First-principles data

compound; space group; method; remark; result
GaAl4N5; I4/m; hybrid DFT (HSE06); -; calculated direct gap Eg,dir 5.288 eV
AlInBeSe4; No. 82; DFT (PBEsol); -; formation energy per atom -0.7 eV atom⁻¹
Ba2ScLiO4; P4/mmm; DFT (LDA); -; bulk modulus B 87 GPa
Cd2Zn2S3Se; Cmm2; DFT (PBEsol); -; "mh* (harmonic average over directions) 0.283 mₑ; Hill shear modulus 23.27 GPa; isotropic Young's modulus in the Voigt–Reuss–Hill (VRH) scheme 62.48 GPa; ν_VRH 0.343; speed of sound (longitudinal, polycrystalline) 4.465 km/s"
SnCdCu2S2Te2; No. 42; DFT (r2SCAN); -; "lowest q = 0 optical phonon frequency ν_opt (minus sign if imaginary) 47.38 cm-1; directionally averaged lattice thermal conductivity κL at 300 K 3.591 W/m-K; mean κ_lat of the monoisotopic crystal at T = 300 K 3.626 W/m-K"
Cu4Ca2SeS3; No. 8; HISS; -; volume 18 Å³/atom
Ta2WRu2; I4mm; PET-OMat-S (machine-learned potential); doubtful: the cell is unstable against strain in DFT; "stiffness matrix element C44 75.09 GPa; ν_VRH 0.390"
W2Y2Se9; No. 2; DFT (r2SCAN); doubtful: it includes the strain energy of another functional's geometry; formation energy per atom -0.8 eV atom⁻¹